| compound | theory | lattice contribution to the thermal conductivity along a at 300 K (Boltzmann transport, r2SCAN functional) [W/m·K] | BTE-calculated b-direction phonon thermal conductivity κph at 300 K in r2SCAN [W/m·K] | c-axis lattice thermal conductivity at 300 K from the Boltzmann transport equation with r2SCAN [W/m·K] | mean free path above which phonons carry half of the heat at 300 K (Boltzmann transport, r²SCAN) [nm] | average LTC at 300 K excluding isotope scattering, from r2SCAN Boltzmann transport calculations [W/m·K] | Γ_4ph/Γ_total of heat-carrying phonons at 300 K (r2SCAN, BTE) [%] |
|---|---|---|---|---|---|---|---|
| CaAl2Si2-type BaMg2As2 | r2SCAN | 6.67 | 6.67 | 5.11 | 38.9 | 6.22 | 7.5 |